polar o-Hf0.5Zr0.5O2 with 6.25% of the cations replaced by Al and 1.56% of the O sites left vacant as compensation (clamped to the polar phase's (111) plane at +1% biaxial strain, in its own lowest orientation, one quasi-random Hf15Zr15Al2O63 cell) was studied in PBEsol (remark: not checked against measurements), where its ΔE vs. polar Pca21 film equals 0.0 meV per formula unit.

Within r²SCAN, Zn-Zr co-doped wurtzite AlN with 16.7% Zn and 16.7% Zr on the cation sites ((0001) film at +1% biaxial strain, one quasi-random Al32Zn8Zr8N48 cell) (remark: not checked against measurements) is found to have a lattice parameter a of 3.257 Å and a c-axis lattice constant of 5.025 Å.

the hcp Ru(0001) / ~20 Å melt-quenched TaN / hcp Ru(0001) junction (the lowest in energy of 3 small samples, listed from the bottom up, close-packed rows parallel) was studied in RPBE (remark: the same calculation in r2SCAN missed its lab check; a learned potential made the glass), where its W_sep (rigid) at the weakest rigid cut equals 3.29 J m⁻², its work of separation after relaxation at the weakest rigid cleavage plane equals 1.24 J m⁻², its unrelaxed Wad, lower Ru/TaN equals 3.94 J m⁻² and its unrelaxed work of separation of the TaN/upper Ru interface equals 4.24 J m⁻².

the gas-phase dissociative electron attachment e⁻ + Ni(CO)3 → Ni(CO)2⁻ + CO was studied in B2GP-PLYP-D3(BJ)//ωB97X-D3(BJ) (remark: not checked against measurements; the double hybrid and the other functionals disagree; spin-contaminated), where its thermochemical threshold Eth(0 K) equals 3.02 eV.

Within PBEsol, the band of the rock of CH3 bonded to N (mixed with the skeletal bend at N bonded to two C and two Ru; Hf-N stretch of N bonded to two C and Hf; the 4th highest in wavenumber of 4 such; 2 modes per cell) at the reacting site after the step Hf(NMe2)4 → Hf(NMe2)3* + NMe2* on clean Ru(0001) surface (1.0 nm² cell) (remark: such values missed their lab check in r2SCAN+rVV10; the product may have lower forms) is found to have a mean harmonic wavenumber weighted by IR intensity of 502 cm^-1.

NO overlayer on TiN(100) with both N and Ti exposed (1.07 nm² cell) was studied in RPBE//rev-vdW-DF2 (remark: not checked against measurements; the surface itself rearranges), where its average chemisorption or physisorption energy per adsorbate at 13.0 per nm², negative if bound equals -0.91 eV and its average chemisorption or physisorption energy per adsorbate at 14.9 per nm², negative if bound equals -0.75 eV.

The Ga_C defect in diamond (C) (in its lowest form at each charge) was studied in HSE06, where its isotropic elastic dipole in charge state -1 with the Fermi level at the VBM (positive for lattice expansion) equals 31.7 eV.

an isolated W adatom at the B-type step (triangular microfacet) on Rh(111) was studied in transition-state theory on RPBE with PBEsol's prefactor (remark: the same calculation in r2SCAN+rVV10 missed its lab check on barriers; the adatom is metastable, as it's lower once it enters or rearranges the surface; the prefactor is assumed, and may be tenfold off; only a scale, as the barrier is under 3 kT), where its kex,down per path (T = 100 °C) equals 2.2e+11 s⁻¹, its kex,down per path (T = 250 °C) equals 4.6e+11 s⁻¹ and its kex,down per path (T = 400 °C) equals 6.8e+11 s⁻¹.